When Lu replacing Hf (LuHf) in m-HfO2 (charge +1, spin 1, about C1 symmetry, nucleus: O with 3 Hf at 2.04 to 2.17 Å, 2.72 Å from the atom with the most spin) is calculated with DD-PBE0 on HSE06 geometries (remark: a lower, rearranged state exists), the a_iso(¹⁷O) is -5.92 MHz, the A_dip(¹⁷O) (A∥ = A_iso + 2A_dip) is -6.50 MHz, the quadrupolar coupling constant χ of oxygen-17 is -1.43 MHz and the integrated spin magnetization in the atom's Voronoi volume is 0.078 electrons.
When Pt replacing Zr (PtZr) in monoclinic ZrO2 (P21/c) (charge -1, spin 1/2, about C1 symmetry, nucleus: O with 3 Zr at 2.08 to 2.19 Å and 1 Pt at 2.29 Å, 2.29 Å from the atom with the most spin) is calculated with DFT-HSE06 (remark: this charge is never the stable one), the a_iso(¹⁷O) is -95.5 MHz, the A_dip(¹⁷O) (A∥ = A_iso + 2A_dip) is -16.3 MHz, the quadrupolar coupling constant χ of oxygen-17 is -2.39 MHz, the electric field gradient asymmetry parameter is 0.16, the integrated spin magnetization in the atom's Voronoi volume is 0.112 electrons and the spin-up minus spin-down s occupation in the atom's PAW sphere is 0.011 electrons.
When Pt on Al's site in alpha-Al2O3 (R-3c) (charge -2, spin 1/2, about C1 symmetry, nucleus: O with 3 Al at 1.81 to 1.84 Å and 1 Pt at 2.01 Å, 2.01 Å from the atom with the most spin) is calculated with DFT-HSE06 (remark: this charge is never the stable one), the a_iso(¹⁷O) is -7.02 MHz, the A_dip(¹⁷O) (A∥ = A_iso + 2A_dip) is -7.39 MHz, the quadrupolar coupling constant χ of oxygen-17 is 1.79 MHz, the electric field gradient asymmetry parameter is 0.46, the integrated spin magnetization in the atom's Voronoi volume is 0.047 electrons and the spin-up minus spin-down s occupation in the atom's PAW sphere is 0.001 electrons.